Computed values

1. Ti<sub>4</sub>S<sub>3</sub>O<sub>3</sub> (#5): LDA (remark: doubtful: it includes the strain energy of another functional's geometry) formation energy referenced to the Immm phases of Ti<sub>2</sub>O<sub>3</sub> and Ti<sub>2</sub>S<sub>3</sub> 184.2 meV atom⁻¹